LaRuIrB₂ (I4̄m2), (100) surface plane, 7.8 Å thick by SG4 → work function 4.04 eV
Fe₁₁Si₅ (Pm3̄m), Mn atom occupying a Si lattice site (MnSi) (site 1 of 3), site fraction 1/10 by DFT-PBEsol → substitution energy 0.82 eV
CdNbVO₆ (Amm2) by DFT-HSE06 → computed band gap 4.08 eV
CmCl₃ (P6₃/m), (101̄0) surface plane, 19.1 Å thick by DFT-r2SCAN → largest spin moment on one atom 6.777 μB
Pd₂Pt₇AuAg (Cm) by PET-OMat-S (machine-learned potential) → formation energy 0.00 eV per atom
Pt₉Ag₂Au₄ (P1̄) by PET-OMAD-S (machine-learned potential) → volume 15.6 Å³ per atom
CoAgAl (I4mm), (110) surface plane, 8.2 Å thick by DFT-r2SCAN → work function 4.69 eV
LaCuS₂ (P3m1), (112̄0) surface plane, 8.1 Å thick by DFT-HSE06 → surface energy 0.49 J/m²